DFT results

r2SCAN-D4//ωB97X-D3(BJ) predicts that dissociative ionization of gas-phase ZnHI by electron impact to give ZnI⁺ + H + 2e⁻ (remark: not checked against measurements) has a thermodynamic energy threshold E_thr at 0 K of 11.69 eV.

r2SCAN-D4//ωB97X-D3(BJ) predicts that gaseous InH2(hmds) (name: (bis(trimethylsilyl)amido)dihydridoindium) (remark: not checked against measurements) has a vertical ionization potential of 7.84 eV, an adiabatic IE of 7.42 eV, an adiabatic electron affinity of 0.97 eV and a VDE (anion) of 1.91 eV.